Simulation summary

Calculations on tricarbonyl(trimethylenemethane)ruthenium adsorbed on a full inhibitor layer of phenol (bound by phenol + OH* → C6H5O* + H2O; 4.1 per nm²) on a-SiO2 with an OH site density of 4.1 sites/nm² (10 Pa gas pressure, 1.45 nm² cell) with transition-state theory on rev-vdW-DF2//r2SCAN+rVV10 (remark: not checked against measurements; one patch of a glass that a learned potential made; the slab has a lower form; with estimated vibrations) yield a log10 of the fractional coverage of physisorbed or chemisorbed intact molecules in equilibrium with the gas at 250 °C, not counting reactions of -10.2.
With transition-state theory on optB88-vdW//r2SCAN+rVV10, we obtain for MoO2Cl2 adsorbed on a full inhibitor layer of butanethiol (bound by BuSH → C4H9S* + ½ H2; 5.7 per nm²) on pristine Ir(111) (10 Pa gas pressure, 1.59 nm² cell) (remark: not checked against measurements; with estimated vibrations) a log10 of the fractional coverage of physisorbed or chemisorbed intact molecules in equilibrium with the gas at 400 °C, not counting reactions of -8.2.
With transition-state theory on optB88-vdW//r2SCAN+rVV10, we obtain for the reaction C3H4F3S* → C3H4F3* + S* at a full inhibitor layer of CF3C2H4SH (bound by CF3C2H4SH → C3H4SF3* + ½ H2; 5.9 per nm²) on pristine Mo(110) (lateral cell area: 1.54 nm²) (remark: r2SCAN+rVV10 missed its lab check on layers' densities and losses; the products may lie far above their lowest places; the top and products are at different molecules of the layer; with estimated vibrations) a log kb (base 10, backward reaction, s⁻¹) at 250 °C of 5.9.
Calculations on the reaction Hf(NMe2)4 → HfC8H24N4(H)* (in which the surface's O-H bond parts, with what it took from the surface in brackets; Hf(NMe2)4 = tetrakis(dimethylamido)hafnium) at a full inhibitor layer of 1-octanethiol (bound by OctSH + OH* → C8H17S* + H2O; 4.2 per nm²), less one molecule per cell, on a-HfO2 with an OH site density of 6.7 sites/nm² (lateral cell area: 1.19 nm²) with rev-vdW-DF2//r2SCAN+rVV10 (remark: not checked against measurements; from a constrained structure, not a true saddle; one patch of a glass that a learned potential made; the top may be a constrained point on the way into the layer) yield an apparent activation energy relative to the separated reactants of 0.13 eV and a barrier height measured from the adsorbed state of 0.82 eV.
With transition-state theory on optB88-vdW//r2SCAN+rVV10, we obtain for the reaction O-[C5H13O2Si]* + HfCl4 → O-HfCl3* + [C5H13O2Si]Cl at a full inhibitor layer of trimethoxy(propyl)silane (bound by Si(nPr)(OMe)3 + H* → SiC5H13O2* + CH4O; 2.0 per nm²) on amorphous WO3 surface bearing 4.1 OH groups per square nanometer, a model of the native oxide on W metal (10 Pa gas pressure, 1.46 nm² cell) (remark: not checked against measurements; from a constrained structure, not a true saddle; one patch of a glass that a learned potential made; with estimated vibrations) a log k (base 10, k in s⁻¹) for the surface reaction from the adsorbed state at 250 °C of -11.8.
With r2SCAN+rVV10, we obtain for trimethylindium adsorbed on a full inhibitor layer of (dimethylamino)trimethylsilane (bound by SiMe3(NMe2) + H* → SiC3H9* + C2H7N; 2.7 per nm²) on a-Al2O3 with an OH site density of 7.2 sites/nm² (lateral cell area: 1.11 nm²) (remark: not checked against measurements; one patch of a glass that a learned potential made; the slab has a lower form) a molecular ΔE_ads (negative for binding) of -0.70 eV.
With r2SCAN+rVV10, we obtain for tris(acetylacetonato)ruthenium adsorbed on bare Co(0001) (1.47 nm² cell) (remark: crowded by its periodic images; the adsorbed molecule has a nearly broken bond) a shortest ruthenium–cobalt distance, from the molecule to the surface of 2.48 Å, a shortest carbon–cobalt distance, from the molecule to the surface of 2.03 Å, a shortest oxygen–cobalt distance, from the molecule to the surface of 1.98 Å, a largest relative Ru–O bond length change (elongation) in the adsorbed molecule of 74 % and a sum of the Bader net atomic charges over the adsorbed molecule of -1.50 e.
With optB88-vdW//r2SCAN+rVV10, we obtain for the reaction Hf(NMe2)4 → C8H23HfN4* + H* (by C-H scission; Hf(NMe2)4 = tetrakis(dimethylamido)hafnium) at a full inhibitor layer of phenol (bound by phenol → C6H5O* + ½ H2; 2.7 per nm²), less one molecule per cell, on pristine W(110) (lateral cell area: 1.48 nm²) (remark: not checked against measurements; an unconfirmed saddle) an apparent activation energy relative to the separated reactants of -0.43 eV and a shift of the transition-state energy by the inhibitor, inhibited less uninhibited surface, each at its best site of 2.50 eV.
With transition-state theory on optB88-vdW//r2SCAN+rVV10, we obtain for the reaction Ru(acac)2(CO)2 → C12H13O6Ru* + H* (by C-H scission, with the H going to the surface's N; Ru(acac)2(CO)2 = bis(acetylacetonato)dicarbonylruthenium) at a full inhibitor layer of butanethiol (bound by BuSH → C4H9S* + ½ H2; 5.6 per nm²) on bare (100) face of TiN (10 Pa gas pressure, 1.78 nm² cell) (remark: not checked against measurements; from a constrained structure, not a true saddle; the final products' energy is unknown; the inhibitors move aside, over an unknown barrier; the reference layer relaxed to a lower form; with estimated vibrations) a log10 of the net rate per site in s⁻¹ at 150 °C, ignoring competing reactions of -60.7, a log10 of the net rate per site in s⁻¹ at 250 °C, ignoring competing reactions of -50.1 and a log10 of the net rate per site in s⁻¹ at 350 °C, ignoring competing reactions of -42.9.
With transition-state theory on r2SCAN+rVV10, we obtain for the reaction O-H* + Ru(dmbd)(CO)3 → O-Ru(CO)3(dmbd·H)* (Ru(dmbd)(CO)3 = tricarbonyl(2,3-dimethylbutadiene)ruthenium) on hydroxylated h-La2O3(0001) with 10.0 OH nm⁻² (10 Pa gas pressure, 1.20 nm² cell) (remark: this method missed its lab check on sticking probabilities; a lower path may exist; other bonds change too; the product can fall back, so it assumes a further step that takes 1 s; the slab has a lower form; the surface has many forms, and lower ones may exist; with estimated vibrations) a log10 of the net rate per site in s⁻¹ at 150 °C, ignoring competing reactions of -21.6, a log10 of the net rate per site in s⁻¹ at 250 °C, ignoring competing reactions of -20.6, a log10 of the net rate per site in s⁻¹ at 350 °C, ignoring competing reactions of -20.0 and a log10 of the net rate per site in s⁻¹ at 450 °C, ignoring competing reactions of -19.5.
Calculations on the initial uptake of tetrakis(dimethylamido)hafnium with no inhibitor on θ-TaN(0001), with a full layer of NH in the places of the next N versus amorphous HfO2 with 6.7 OH per nm² (precursor at 10 Pa) with transition-state theory on optB88-vdW//r2SCAN+rVV10 (no better than guessing on published processes) (remark: r2SCAN+rVV10 missed its lab check on sticking probabilities; first steps on ideal surfaces, not a film's selectivity; one patch of a glass that a learned potential made; this approach missed its lab check on selectivity) yield a common logarithm of the uptake-rate ratio NH-covered TaN/HfO2 at 150 °C of -9.3, a common logarithm of the uptake-rate ratio NH-covered TaN/HfO2 at 250 °C of -9.6 and a common logarithm of the uptake-rate ratio NH-covered TaN/HfO2 at 350 °C of -9.8.
With optB88-vdW//r2SCAN+rVV10, we obtain for the reaction C2H5S* + H2 → C2H6S + H* at a full inhibitor layer of diethyl sulfide (bound by Et2S → C2H5S* + C2H5*; 2.5 per nm²) on pristine Ru(0001) (lateral cell area: 1.57 nm²) (remark: r2SCAN+rVV10 missed its lab check on layers' densities and losses; the reference surface relaxed to a lower form) an apparent activation energy relative to the separated reactants of 0.90 eV, an energy of the adsorbed products relative to the separated reactants of 0.79 eV, an energy of the separated products relative to the separated reactants of 1.63 eV and a reaction energy for desorption of the gaseous product of 0.83 eV.
With r2SCAN+rVV10, we obtain for MoO2Cl2 adsorbed on a full inhibitor layer of bis(dimethylamino)dimethylsilane (bound by SiMe2(NMe2)2 + H* → SiC4H12N* + C2H7N; 2.0 per nm²), less one molecule per cell, on a-MoO3 with 4.1 OH/nm² (Mo native oxide model) (lateral cell area: 1.46 nm²) (remark: not checked against measurements; one patch of a glass that a learned potential made) a molecular ΔE_ads (negative for binding) of -0.76 eV.
With optB88-vdW//r2SCAN+rVV10, we obtain for the reaction O-[C3H9Si]* + HfCl4 → O-HfCl3* + [C3H9Si]Cl at a full inhibitor layer of (dimethylamino)trimethylsilane (bound by SiMe3(NMe2) + H* → SiC3H9* + C2H7N; 2.3 per nm²), less one molecule per cell, on rutile SnO2(110) bearing 4.7 on-top (terminal) OH and 4.7 bridging OH per square nanometre (lateral cell area: 1.29 nm²) (remark: not checked against measurements; sensitive to the slab's thickness) an energy of the adsorbed products relative to the separated reactants of -0.78 eV and an energy of the separated products relative to the separated reactants of -0.35 eV.
Calculations on the reaction O-H* + Ru(tmm)(CO)3 → O-Ru(CO)3(tmm·H)* (Ru(tmm)(CO)3 = tricarbonyl(trimethylenemethane)ruthenium) at a full inhibitor layer of butanethiol (bound by BuSH + OH* → C4H9S* + H2O; 5.7 per nm²), less one molecule per cell, on wurtzite CoO(0001) with 5.7 bridging OH per nm² (a model of cobalt's native oxide) (1.40 nm² cell, gas at 10 Pa) with transition-state theory on HSE06-D3(BJ)//r2SCAN+rVV10 (remark: not checked against measurements; a higher saddle may lie on the way; from a constrained structure, not a true saddle; with estimated vibrations) yield an Arrhenius activation energy of the reaction from the adsorbed state at 250 °C of 3.25 eV, a log k (base 10, k in s⁻¹) for the surface reaction from the adsorbed state at 250 °C of -18.4 and a log10 of the reaction probability at 250 °C of -32.6.
Calculations on the reaction Ge-H* + RuO4 → Ge-(RuO4·H)* on H-terminated Si0.5Ge0.5(100)-(2×1) (one H per dimer atom) (10 Pa gas pressure, 1.22 nm² cell) with transition-state theory on rev-vdW-DF2//r2SCAN+rVV10 (remark: this method missed its lab check on sticking probabilities; a lower, reacted state exists; one random arrangement of the alloy; with estimated vibrations) yield a log k (base 10, k in s⁻¹) for the surface reaction from the adsorbed state at 250 °C of 11.9.
Calculations on the reaction [C7H7N]H* + Ru(EtCp)2 → [C7H7N]Ru(EtCp)* + EtCpH (Ru(EtCp)2 = bis(ethylcyclopentadienyl)ruthenium) at a full inhibitor layer of p-toluidine (bound by toluidine → C7H8N* + ½ H2; 4.0 per nm²), less one molecule per cell, on pristine Cu(111) (lateral cell area: 1.48 nm²) with r2SCAN+rVV10 (remark: a spectator ligand has slipped on or left its metal) yield an interatomic distance between the reacting hydrogen and carbon atoms at the transition state of 1.28 Å, an interatomic distance between the reacting ruthenium and nitrogen atoms at the transition state of 2.14 Å, an interatomic distance between the reacting nitrogen and hydrogen atoms at the transition state of 2.66 Å, a reacting Ru-C distance at the transition state, shortest of 5 of 2.19 Å and a reacting Ru-C distance at the transition state, longest of 5 of 2.24 Å.
With transition-state theory on optB88-vdW//r2SCAN+rVV10, we obtain for tetrakis(dimethylamido)hafnium adsorbed on a full inhibitor layer of aniline (bound by aniline → C6H6N* + ½ H2; 3.4 per nm²), less one molecule per cell, on bare W-terminated WC(0001) (10 Pa gas pressure, 0.88 nm² cell) (remark: not checked against measurements; crowded by its periodic images; the layer has a lower form; with estimated vibrations) a log10 of the fractional coverage of physisorbed or chemisorbed intact molecules in equilibrium with the gas at 250 °C, not counting reactions of -2.9.
Calculations on the reaction MoO2Cl2 → MoO2Cl2* (in which the surface's Ge-Ge bond parts) on Ge(100)-(2×1):H with one H per dimer atom (lateral cell area: 1.28 nm²) with r2SCAN+rVV10 (remark: not checked against measurements) yield an adsorbed-product state energy with respect to the isolated reactants (with annealing of the surface) of -0.50 eV.
With HSE06-D3(BJ)//r2SCAN+rVV10, we obtain for the reaction HfCl4 → HfCl3* + Cl* at a full inhibitor layer of butanethiol (bound by BuSH + OH* → C4H9S* + H2O; 5.5 per nm²) on hydroxylated wurtzite ZnO(0001), with 5.6 bridging OH per nm² (1.44 nm² cell) (remark: not checked against measurements; a higher saddle may lie on the way; an unconfirmed saddle; other bonds change too; the polar slab has an unscreened field) an apparent activation energy relative to the separated reactants of 1.69 eV and a barrier height measured from the adsorbed state of 2.09 eV.
Calculations on tetrakis(dimethylamido)hafnium adsorbed on a full inhibitor layer of aniline (bound by aniline → C6H6N* + ½ H2; 3.0 per nm²), less one molecule per cell, on bare Rh(111) (0.99 nm² cell) with transition-state theory on optB88-vdW//r2SCAN+rVV10 (remark: not checked against measurements; its electronic state is in doubt; r2SCAN+rVV10's magnetism here may be an artefact; with estimated vibrations) yield an Arrhenius Ea for molecular desorption at 250 °C of 1.54 eV, a decadic logarithm of the molecular desorption rate constant in s⁻¹ at 150 °C of 5.4, a decadic logarithm of the molecular desorption rate constant in s⁻¹ at 250 °C of 8.9 and a decadic logarithm of the molecular desorption rate constant in s⁻¹ at 350 °C of 11.3.
With r2SCAN+rVV10, we obtain for the reaction MoO2Br* + H2 → MoHO2* + HBr on amorphous Ta2O5 with 4.7 OH per nm², carrying the product of O-H* + MoO2Br2 → O-MoO2Br* + HBr (1.27 nm² cell) (remark: not checked against measurements; one patch of a glass that a learned potential made; the adsorbed and transition states count from slightly different forms of the surface; the precursor's own reaction is doubtful; the slab has a lower form) a barrier height measured from the adsorbed state of 1.53 eV.
With optB88-vdW//r2SCAN+rVV10, we obtain for the reaction Ru(PhEt)(Et-chd) → Ru(PhEt)* + Et-chd (Ru(PhEt)(Et-chd) = (1-ethyl-1,4-cyclohexadiene)(ethylbenzene)ruthenium) on amorphous Si3N4 with 4.3 F and 4.3 NH per nm² (1.16 nm² cell) (remark: not checked against measurements; its edge-sharing tetrahedra may be unusually reactive; one patch of a glass that a learned potential made; the slab has a lower form) an energy of the adsorbed products relative to the separated reactants of -0.34 eV, an energy of the separated products relative to the separated reactants of 0.31 eV and a reaction energy for desorption of the gaseous product of 0.65 eV.
With transition-state theory on optB88-vdW//r2SCAN+rVV10, we obtain for MoF6 adsorbed on a-InGaZnO4 with an OH site density of 6.9 sites/nm² (lateral cell area: 1.16 nm²) (remark: not checked against measurements; a lower, reacted state exists; includes a rearrangement of the surface; one patch of a glass that a learned potential made; the slab has a lower form) an Arrhenius Ea for molecular desorption at 250 °C of 1.88 eV, a decadic logarithm of the molecular desorption rate constant in s⁻¹ at 150 °C of -4.5, a decadic logarithm of the molecular desorption rate constant in s⁻¹ at 250 °C of -0.2, a decadic logarithm of the molecular desorption rate constant in s⁻¹ at 350 °C of 2.7 and a decadic logarithm of the molecular desorption rate constant in s⁻¹ at 450 °C of 4.7.
With transition-state theory on r2SCAN+rVV10, we obtain for the reaction C6H9* + H2O → hexyne + OH* at a full inhibitor layer of 3-hexyne (bound by hexyne → C6H9* + H*; 2.6 per nm²) on bare C54-TiSi2(001) (1.57 nm² cell, gas at 10 Pa) (remark: this method missed its lab check on layers' densities and losses; the slab has a lower form; with estimated vibrations) a log10 of the net rate per site in s⁻¹ at 150 °C, ignoring competing reactions of -7.2, a log10 of the net rate per site in s⁻¹ at 250 °C, ignoring competing reactions of -2.3, a log10 of the net rate per site in s⁻¹ at 350 °C, ignoring competing reactions of -0.2 and a log10 of the net rate per site in s⁻¹ at 450 °C, ignoring competing reactions of 0.8.
With optB88-vdW//r2SCAN+rVV10, we obtain for the reaction N-H* + Hf(MeCp)2Me(OMe) → N-Hf(MeCp)2Me* + MeOH (Hf(MeCp)2Me(OMe) = methoxo(methyl)bis(methylcyclopentadienyl)hafnium) on Si(100)-(2×1), with one NH2 and one H on each dimer, and every NH2 on the same side of the row (1.18 nm² cell) (remark: r2SCAN+rVV10 missed its lab check on barriers; a lower path may exist; crowded by its periodic images) a barrier height measured from the adsorbed state of 1.13 eV.
Calculations on the initial uptake of dicarbonyl(methylcyclopentadienyl)(nitrosyl)molybdenum with no inhibitor on natively oxidised tungsten (modelled by amorphous WO3 with 4.1 OH per square nanometre) against amorphous SiO2 with 4.1 OH per square nanometre (partial pressure of the precursor: 10 Pa) with transition-state theory on HSE06-D3(BJ)//r2SCAN+rVV10 (no better than guessing on published processes) (remark: r2SCAN+rVV10 missed its lab check on sticking probabilities; first steps on ideal surfaces, not a film's selectivity; one patch of a glass that a learned potential made; the slab has a lower form; this approach missed its lab check on selectivity; uptake on oxidised W may be too low) yield a decades of uptake selectivity, oxidised W over SiO2, at 150 °C of 8.1, a decades of uptake selectivity, oxidised W over SiO2, at 250 °C of 6.5 and a decades of uptake selectivity, oxidised W over SiO2, at 350 °C of 5.4.
With transition-state theory on optB88-vdW//r2SCAN+rVV10, we obtain for Mo(CO)6 adsorbed on GaN(0001) slab in which three of every four top gallium atoms carry OH and the fourth carries H2O (lateral cell area: 1.05 nm²) (remark: not checked against measurements; the polar slab has an unscreened field; the slab has a lower form) a decadic logarithm of the molecular desorption rate constant in s⁻¹ at 150 °C of 11.8 and a decadic logarithm of the molecular desorption rate constant in s⁻¹ at 250 °C of 12.7.